Task: estimate the r²SCAN result for rhombohedral Co3SiY2 (R-3m, no. 166).
Answer: mean atomic spin moment of cobalt including its induced spin density 0.91 μ_B

Task: estimate the r²SCAN result for monoclinic IrO6Y2 (P21/c, no. 14).
Answer: mean atomic spin moment of iridium including its induced spin density 2.86 μ_B

Q: What does r²SCAN give for spinel Cr2MnO4?
A: The mean atomic spin moment of manganese including its induced spin density is 4.82 μ_B and the mean atomic spin moment of chromium including its induced spin density is 2.91 μ_B.

Q: What does r²SCAN+U give for monoclinic Cr2O5Ti (C2/c, no. 15)?
A: The mean atomic spin moment of chromium including its induced spin density is 3 μ_B.